Computed values

## intermetallic AgAu2Cu5 (Cmmm, #65)
vdW-DF-cx results
remark: doubtful: it includes the strain energy of another functional's geometry
energy of mixing from Au3Cu5 and Ag3Cu5 in the Cmmm structure: -16.33 meV/atom